Computed values

| compound | symmetry | method | volume [Å³/atom] |
|---|---|---|---|
| monoclinic SnGeSi6O16 | C2, #5 | DFT-r2SCAN | 14.9 |